We ran r2SCAN meta-GGA on Mn3Ir [P21/m, #11] and found that its Mn 3d orbital occupancy per atom is 5.6, its manganese 3d band centre (filled states only, Fermi level at zero) is -3.27 eV, its Ir 5d orbital occupancy per atom is 8.2 and its iridium 5d band centre (filled states only, Fermi level at zero) is -3.10 eV.
We ran r²SCAN+rVV10 on V2PTe2 [R-3m, #166] and found that its V 3d orbital occupancy per atom is 4.0, its vanadium 3d band centre (filled states only, Fermi level at zero) is -1.90 eV, its P 3p orbital occupancy per atom is 3.8, its phosphorus 3p band centre (filled states only, Fermi level at zero) is -4.09 eV, its Te 5s orbital occupancy per atom is 1.9 and its tellurium 5s band centre (filled states only, Fermi level at zero) is -11.03 eV.
When CsRbAu4P2 [I-4m2, #119] is calculated with r²SCAN+rVV10, the Cs 5p orbital occupancy per atom is 6.0, the cesium 5p band centre (filled states only, valence band top at zero) is -9.27 eV, the Rb 4p orbital occupancy per atom is 6.0, the rubidium 4p band centre (filled states only, valence band top at zero) is -12.09 eV, the Au 5d orbital occupancy per atom is 9.7 and the gold 5d band centre (filled states only, valence band top at zero) is -4.02 eV.
When C12H12FeO6 [P21/c] is calculated with r²SCAN+rVV10, the O 2p orbital occupancy per atom is 4.8 and the oxygen 2p band centre (filled states only, valence band top at zero) is -6.04 eV.
We ran r2SCAN meta-GGA on Pd3Pt4Ge [I4/mmm, #139] and found that its Ge 4p orbital occupancy per atom is 2.6 and its germanium 4p band centre (filled states only, Fermi level at zero) is -5.24 eV.
We ran r²SCAN+rVV10 on Rb3Tl3CdBr8 [R-3m, #166] and found that its Rb 4p orbital occupancy per atom is 6.0, its rubidium 4p band centre (filled states only, valence band top at zero) is -9.51 eV, its Tl 6s orbital occupancy per atom is 2.0, its thallium 6s band centre (filled states only, valence band top at zero) is -3.27 eV, its Tl 6p orbital occupancy per atom is 0.8 and its Cd 4d orbital occupancy per atom is 10.
When SrPd3Sn2 [P6/mmm, #191] is calculated with r2SCAN meta-GGA, the Pd 4d orbital occupancy per atom is 9.4, the palladium 4d band centre (filled states only, Fermi level at zero) is -3.30 eV, the Sn 5s orbital occupancy per atom is 1.4, the tin 5s band centre (filled states only, Fermi level at zero) is -8.13 eV, the Sn 5p orbital occupancy per atom is 2.9 and the tin 5p band centre (filled states only, Fermi level at zero) is -3.44 eV.
When Ca2Ni3CuGa4 [P-4m2, #115] is calculated with r2SCAN meta-GGA, the Ni 3d orbital occupancy per atom is 8.9, the nickel 3d band centre (filled states only, Fermi level at zero) is -1.82 eV, the Cu 3d orbital occupancy per atom is 9.7, the copper 3d band centre (filled states only, Fermi level at zero) is -3.49 eV, the Ga 4s orbital occupancy per atom is 1.4 and the gallium 4s band centre (filled states only, Fermi level at zero) is -6.59 eV.
We ran r²SCAN+rVV10 on Na2Pb2USe6 [C2/m] and found that its Pb 6s orbital occupancy per atom is 1.9, its lead 6s band centre (filled states only, valence band top at zero) is -6.69 eV, its Pb 6p orbital occupancy per atom is 1.6, its U 6d orbital occupancy per atom is 2.9, its U 5f orbital occupancy per atom is 2.8 and its uranium 5f band centre (filled states only, valence band top at zero) is -1.05 eV.
When antiperovskite Sc3TlC is calculated with r2SCAN meta-GGA, the C 2p orbital occupancy per atom is 3.5 and the carbon 2p band centre (filled states only, Fermi level at zero) is -2.54 eV.
When Ba2Yb(BO3)2Cl [P21/m, #11] is calculated with r2SCAN meta-GGA, the Ba 5p orbital occupancy per atom is 5.9, the barium 5p band centre (filled states only, valence band top at zero) is -10.99 eV, the Yb 5d orbital occupancy per atom is 1.2, the ytterbium 5d band centre (filled states only, valence band top at zero) is -3.57 eV, the Yb 4f orbital occupancy per atom is 13 and the ytterbium 4f band centre (filled states only, valence band top at zero) is -1.27 eV.
When CrFe3Ni12 [P4/mmm, #123] is calculated with r2SCAN meta-GGA, the Cr 3d orbital occupancy per atom is 5.2, the chromium 3d band centre (filled states only, Fermi level at zero) is -1.87 eV, the Fe 3d orbital occupancy per atom is 6.6, the iron 3d band centre (filled states only, Fermi level at zero) is -3.79 eV, the Ni 3d orbital occupancy per atom is 8.8 and the nickel 3d band centre (filled states only, Fermi level at zero) is -2.42 eV.
We ran r2SCAN meta-GGA on RhZn3 [Pm-3m, #221] and found that its Rh 4d orbital occupancy per atom is 8.9, its rhodium 4d band centre (filled states only, Fermi level at zero) is -2.63 eV, its Zn 3d orbital occupancy per atom is 10 and its zinc 3d band centre (filled states only, Fermi level at zero) is -7.83 eV.
We ran r2SCAN meta-GGA on Li3Pu3SnS8 [R-3m, #166] and found that its S 3p orbital occupancy per atom is 4.7 and its sulfur 3p band centre (filled states only, Fermi level at zero) is -3.07 eV.
We ran r²SCAN+U on Li2AgMnCl6 [P1] and found that its Ag 4d orbital occupancy per atom is 9.6, its silver 4d band centre (filled states only, Fermi level at zero) is -2.99 eV, its Mn 3d orbital occupancy per atom is 5.1, its manganese 3d band centre (filled states only, Fermi level at zero) is -3.52 eV, its Cl 3p orbital occupancy per atom is 5.6 and its chlorine 3p band centre (filled states only, Fermi level at zero) is -2.62 eV.
We ran r²SCAN+rVV10 on KCaScCl6 [P-31c, #163] and found that its K 3p orbital occupancy per atom is 6.0, its potassium 3p band centre (filled states only, valence band top at zero) is -10.77 eV, its Sc 3d orbital occupancy per atom is 1.5, its Cl 3p orbital occupancy per atom is 5.6 and its chlorine 3p band centre (filled states only, valence band top at zero) is -1.05 eV.
When TlHgNbBr6 [P-31c] is calculated with r²SCAN+rVV10, the Tl 6s orbital occupancy per atom is 1.9, the thallium 6s band centre (filled states only, valence band top at zero) is -4.76 eV, the Tl 6p orbital occupancy per atom is 0.8, the Hg 5d orbital occupancy per atom is 10, the mercury 5d band centre (filled states only, valence band top at zero) is -5.14 eV and the Nb 4d orbital occupancy per atom is 3.7.
We ran r²SCAN+rVV10 on Cs2CeAsS3Cl2 [Pnma, #62] and found that its Cs 5p orbital occupancy per atom is 6.0, its cesium 5p band centre (filled states only, valence band top at zero) is -8.74 eV, its Ce 5d orbital occupancy per atom is 1.6, its Ce 4f orbital occupancy per atom is 1.2, its cerium 4f band centre (filled states only, valence band top at zero) is -0.27 eV and its As 4s orbital occupancy per atom is 1.7.
We ran r²SCAN+rVV10 on C18H12O6Si [P-1, #2] and found that its H 1s orbital occupancy per atom is 0.7, its hydrogen 1s band centre (filled states only, valence band top at zero) is -5.10 eV, its Si 3p orbital occupancy per atom is 1.9, its silicon 3p band centre (filled states only, valence band top at zero) is -3.03 eV, its C 2p orbital occupancy per atom is 2.7 and its carbon 2p band centre (filled states only, valence band top at zero) is -4.05 eV.
We ran r2SCAN meta-GGA on Sc3RhAu2 [P4/mmm, #123] and found that its Sc 3d orbital occupancy per atom is 1.8, its scandium 3d band centre (filled states only, Fermi level at zero) is -2.53 eV, its Rh 4d orbital occupancy per atom is 8.5, its rhodium 4d band centre (filled states only, Fermi level at zero) is -2.88 eV, its Au 5d orbital occupancy per atom is 9.6 and its gold 5d band centre (filled states only, Fermi level at zero) is -5.27 eV.
When Hf2Pt2CuZn [Ibam, #72] is calculated with r2SCAN meta-GGA, the Hf 5d orbital occupancy per atom is 3.0, the hafnium 5d band centre (filled states only, Fermi level at zero) is -3.02 eV, the Pt 5d orbital occupancy per atom is 8.9, the platinum 5d band centre (filled states only, Fermi level at zero) is -4.29 eV, the Cu 3d orbital occupancy per atom is 9.7 and the copper 3d band centre (filled states only, Fermi level at zero) is -2.82 eV.
When Ba3PtSn3 [C2/m] is calculated with r2SCAN meta-GGA, the Ba 5p orbital occupancy per atom is 6.0, the barium 5p band centre (filled states only, Fermi level at zero) is -13.98 eV, the Pt 5d orbital occupancy per atom is 9.2, the platinum 5d band centre (filled states only, Fermi level at zero) is -3.00 eV, the Sn 5s orbital occupancy per atom is 1.6 and the tin 5s band centre (filled states only, Fermi level at zero) is -7.07 eV.
When Li4PbPdO6 [C2, #5] is calculated with r2SCAN meta-GGA, the O 2p orbital occupancy per atom is 5.0 and the oxygen 2p band centre (filled states only, valence band top at zero) is -2.23 eV.
When MgZn7 [Fm-3m, #225] is calculated with r2SCAN meta-GGA, the Zn 3d orbital occupancy per atom is 10 and the zinc 3d band centre (filled states only, Fermi level at zero) is -7.81 eV.